Calculated properties

crystal  system  method  result
gaseous HfO2  name: hafnium dioxide  ωB97X-D3(BJ)  zero point energy (ZPE) 0.130 eV
gaseous MgH2  name: magnesium dihydride  ωB97X-D3(BJ)  zero point energy (ZPE) 0.261 eV
gaseous NBr⁺  doublet, cation of: nitrogen monobromide  ωB97X-D3(BJ)  zero point energy (ZPE) 0.062 eV; harmonic wave number ν̃_harm 993 cm⁻¹
gaseous TiCl2(OMe)2⁺  doublet, cation of: dichlorodimethoxotitanium  ωB97X-D3(BJ)  zero point energy (ZPE) 2.283 eV